Simulation summary

[r2SCAN+rVV10] LaAlO3 in non-crystalline form, reaction La-O + H2 → La-H + H-O of one molecule with one La-O bond, 3-bond average, typical sites (remark: barely checked against measurements; a learned potential made the glass; probably about 0.2 eV too low, to judge by coupled cluster on molecules; the search is unsure in glasses with a metal; at some sites the attacked bond doesn't fully break; at some sites it includes a lasting rearrangement of the glass): transition-state energy (relative to the free gas and the empty glass) = 1.88 eV
[r2SCAN on r2SCAN+rVV10 geometries] GeSe in non-crystalline form, reaction Ge-Ge + CH3OH → Ge-OCH3 + H-Ge of one molecule with one Ge-Ge bond, at one representative 2.72 Å bond, attacked Ge coordinated to 2 Se and 1 Ge, leaving Ge coordinated to 2 Se and 2 Ge at 114°, 115° and 127° to that bond (remark: barely checked against measurements; a learned potential made the glass; probably about 0.2 eV too low, to judge by coupled cluster on molecules; includes a lasting rearrangement of the glass): transition-state energy (relative to the free gas and the empty glass) = 2.27 eV
[r2SCAN on r2SCAN+rVV10 geometries] a-SiC:H (42 at.% H, Si40C44H60), reaction Si-C + H2S → Si-SH + H-C of one molecule with one Si-C bond, for cleavage of one typical Si–C bond of length 1.88 Å, Si center bound to 4 C, departing C bound to 2 H and 2 Si, angles at C of 107°, 108° and 111° to the bond (remark: barely checked against measurements; the glass is a bond-switching model; probably about 0.2 eV too low, to judge by coupled cluster on molecules): transition-state energy (relative to the free gas and the empty glass) = 3.09 eV, activation barrier (from the molecule's lowest state beside the bond) = 2.99 eV
[r2SCAN+rVV10] TiO2 in non-crystalline form, reaction Ti-O + CH3OH → Ti-OCH3 + H-O of one molecule with one Ti-O bond, lowest obtained in a survey of bonds of the same type (remark: barely checked against measurements; a learned potential made the glass; probably about 0.2 eV too low, to judge by coupled cluster on molecules; the search is unsure in glasses with a metal; the molecule may have easier ways to react; the attacked bond doesn't fully break): transition-state energy (relative to the free gas and the empty glass) = 0.05 eV
[r2SCAN+rVV10] Cl-terminated Si(100)-(2×1), one Cl per dimer atom, etch step Cl(g) → Cl (on its neighbour Si), with none of the surface's bonds parted (the first reaction of Cl• near the Si-Si back bond of (*O)(*Si)(*SiCl)SiCl; O inserted in one of its back bonds), 1.18 nm² slab cell (remark: this method missed its lab check on barriers; another bond may react more easily; its electronic state is in doubt; semilocal DFT tends to lower or remove radicals' barriers; the etchant has already bound at the start; the path was followed in a higher electronic state; the saddle may be that of another motion; without the halogen atom's spin-orbit coupling): transition-state energy (relative to the separated reactants) = -1.39 eV
[r2SCAN+rVV10] organosilicate glass (SiCOH) with CH2 as a quarter of its bridges (modelled as Si32C16O48H32), reaction Si-C + HBr → Si-Br + H-C of one molecule with one Si-C bond, mean over 3 typical bonds (remark: barely checked against measurements; the glass is a bond-switching model; probably about 0.2 eV too low, to judge by coupled cluster on molecules): transition-state energy (relative to the free gas and the empty glass) = 1.51 eV, activation barrier (from the molecule's lowest state beside the bond) = 1.78 eV
[r2SCAN+rVV10] glassy SiO2 of low density, reaction Si-O + H2 → Si-H + H-O of one molecule with one Si-O bond, a single typical 1.62 Å bond between the attacked Si (bound to 4 O) and the leaving O (bound to 2 Si, bond angle 129°) (remark: barely checked against measurements; the glass is a bond-switching model; probably about 0.2 eV too low, to judge by coupled cluster on molecules): transition-state energy (relative to the free gas and the empty glass) = 2.54 eV, activation barrier (from the molecule's lowest state beside the bond) = 2.64 eV
[PBE0-D3(BJ) on r2SCAN+rVV10 geometries] As2Se3 in non-crystalline form, reaction As-Se + H2 → As-H + H-Se of one molecule with one As-Se bond, lowest obtained in a survey of bonds of the same type (remark: barely checked against measurements; a learned potential made the glass; probably about 0.2 eV too low, to judge by coupled cluster on molecules): transition-state energy (relative to the free gas and the empty glass) = 1.16 eV
[PBE0-D3(BJ) on r2SCAN+rVV10 geometries] SiOₓ glass (x = 1.75, simulated as Si40O70), reaction Si-O + HBr → Si-Br + H-O of one molecule with one Si-O bond, one bond picked for low TS energy, r = 1.65 Å, attacked Si coordination: 3 O + 1 Si, leaving O coordination: 2 Si, angle at leaving atom: 135° (remark: barely checked against measurements; the glass is a bond-switching model; probably about 0.2 eV too low, to judge by coupled cluster on molecules): transition-state energy (relative to the free gas and the empty glass) = 0.28 eV, activation barrier (from the molecule's lowest state beside the bond) = 0.46 eV
[r2SCAN on r2SCAN+rVV10 geometries] GeSe2 in non-crystalline form, reaction Se-Se + CH3OH → Se-OCH3 + H-Se of one molecule with one Se-Se bond, at one 2.36 Å bond picked for a low transition state, with the attacked Se bonded to 1 Ge and 1 Se, and the leaving Se to 1 Se and 1 Ge at an angle of 101° to the bond (remark: barely checked against measurements; a learned potential made the glass; probably about 0.2 eV too low, to judge by coupled cluster on molecules; a higher saddle may lie on the way): transition-state energy (relative to the free gas and the empty glass) = 1.68 eV, activation barrier (from the molecule's lowest state beside the bond) = 1.70 eV
[r2SCAN on r2SCAN+rVV10 geometries] Si30C10O55H30 model of organosilicate glass (SiCOH) with a methyl-to-silicon ratio of 1:3, reaction Si-O + H2S → Si-SH + H-O of one molecule with one Si-O bond, 3-bond average, typical sites (remark: barely checked against measurements; the glass is a bond-switching model; probably about 0.2 eV too low, to judge by coupled cluster on molecules; at some sites the attacked bond doesn't fully break): transition-state energy (relative to the free gas and the empty glass) = 2.36 eV, activation barrier (from the molecule's lowest state beside the bond) = 2.38 eV
[r2SCAN on r2SCAN+rVV10 geometries] amorphous phosphosilicate with a 1:8 phosphorus-to-silicon atom ratio (represented by Si32P4O74), reaction P=O + H2 → P(H)-OH of one molecule with one P=O bond, for one 1.45 Å double bond taken because it yields a low product, the attacked P being bonded to 4 O and the double-bonded O to 1 P (remark: barely checked against measurements; the glass is a bond-switching model; other bonds change too; probably about 0.2 eV too low, to judge by coupled cluster on molecules; the highest of 2 saddles; a higher saddle may lie on the way): transition-state energy (relative to the free gas and the empty glass) = 1.81 eV, activation barrier (from the molecule's lowest state beside the bond) = 1.81 eV
[r2SCAN+rVV10] amorphous Si3N4 with 4.3 NH2 and 4.3 NH per nm², etch step (*N)2(*NH)SiF + HCl(g) → (*N)(*NH)SiClF + *NH (HCl breaking the Si-N back bond (to *N)), at the Si that starts bonded to F at 1.61, N at 1.70, N at 1.78 and N at 1.82 Å, whose 1.78 Å bond breaks, 1.16 nm² cell (remark: this method missed its lab check on barriers; a higher saddle may lie on the way; its edge-sharing tetrahedra may be unusually reactive; one patch of a glass that a learned potential made; one site of one small amorphous model; the saddle covers only part of the step; the surface is metastable, as it has a lower form): transition-state energy (relative to the separated reactants) = 0.27 eV, reverse barrier = 1.16 eV
[rev-vdW-DF2 on r2SCAN+rVV10 geometries] silicon-rich a-SiN:H ([H] = 13 at.%, cell composition Si52N56H16), reaction Si-H + NH3 → Si-NH2 + H2 of one molecule with one Si-H bond, scissile bond 1.48 Å, one site picked for a low-lying TS, Si reaction center bound to 1 H and 3 N, departing H bound to 1 Si (remark: barely checked against measurements; the glass is a bond-switching model; other bonds change too; probably about 0.2 eV too low, to judge by coupled cluster on molecules; a higher saddle may lie on the way): transition-state energy (relative to the free gas and the empty glass) = 0.85 eV
[PBE0-D3(BJ) on r2SCAN+rVV10 geometries] GeS2 in non-crystalline form, reaction Ge-S + HCl → Ge-Cl + H-S of one molecule with one Ge-S bond, a single typical 2.22 Å bond between the attacked Ge (bound to 4 S) and the leaving S (bound to 2 Ge, bond angle 106°) (remark: barely checked against measurements; a learned potential made the glass; probably about 0.2 eV too low, to judge by coupled cluster on molecules): transition-state energy (relative to the free gas and the empty glass) = 0.97 eV, activation barrier (from the molecule's lowest state beside the bond) = 1.37 eV